DFT results

Crystal; Space group; Theory; Result
tetragonal LaNiRuP2; #119; r2SCAN; "zz component of the La electric-field-gradient tensor in its principal axis system -2.91 ×10²¹ V/m²; quadrupole asymmetry parameter for lanthanum 0.00; absolute value of the nuclear quadrupole coupling constant of lanthanum 14.5 MHz; highest nuclear quadrupole resonance frequency of lanthanum 3.10 MHz; zz component of the Ni electric-field-gradient tensor in its principal axis system 0.12 ×10²¹ V/m²; quadrupole asymmetry parameter for nickel 0.00"
monoclinic RuAsSe; #14; r2SCAN; E_f -0.48 eV per atom
trigonal ZnTiWO6; #163; r2SCAN; electron effective mass 1.70 m0
monoclinic BiIn2AlSe6; #15; r²SCAN+rVV10; "elastic constant C44 4.1 GPa; elastic constant C55 14.1 GPa; elastic constant C66 10.6 GPa; elastic constant C15 -3.4 GPa; elastic constant C25 -2.9 GPa; elastic constant C35 -5.0 GPa"